Computed values

Q: What does r2SCAN molecular dynamics give for one impact of a neutral 15 eV He atom on bare W(100) (incident along the normal, on a line that passes 1.19 Å from W at the top and 1.11 Å from W 1.5 Å below the top, slab at 0 K) (remark: not checked against measurements; one trajectory, not a mean)?
A: The final count N_broken of broken slab bonds is 0.00.